Simulation summary

When thermal-mode ALD of NbSi2, step 1 NbI5, step 2 SiHCl3, step 3 H2, on the Si-terminated NbSi2(10-12) growth surface (doses: 10 Pa for 2 s then 100 Pa for 10 s then 100 Pa for 10 s, with 5 s purges) is calculated with a mean-field microkinetic model on r2SCAN+rVV10//rev-vdW-DF2 (worse than guessing on published processes) (remark: this model missed its lab check; saturation is unsure, as dense layers rebuild the surface; etching; that may be false, as this functional puts deposition too far uphill), the net Nb growth per cycle (200 °C) is -0.91 atoms/nm² and the net Si growth per cycle (200 °C) is -1.8 atoms/nm².